First-principles data

barium lutetium oxide (BaLu2O4) [Fd-3m] by AM05 → average volume per atom 16.7 Å³/atom
InAuSn [F-43m] by PET-OMat-S (machine-learned potential) → average volume per atom 25.6 Å³/atom